- rutile TiO2 with 1 Ti replaced by Al and 1 by Ta in a supercell of 8 formula units, (001) film, biaxial strain ε = 0%, minimum-energy configuration among those sampled, Cm space group: DD-PBE0 on r2SCAN+rVV10 geometries (remark: not checked against measurements) calculated band gap 3.33 eV
- α-cristobalite SiO2(101) with 4.9 single silanols per nm², C atom (in a molecule with no bond to the surface; bonded to H, 2 C and Ru; one of 10 alike) of intact adsorbed RuCp2, coverage 0.61 per nm²: r2SCAN ΔSCF on r2SCAN+rVV10 geometries (remark: its lab check passed, but had no case like this) core-level C 1s binding energy (from the vacuum level of the adsorbate-free surface, calibrated to one measured line) 290.22 eV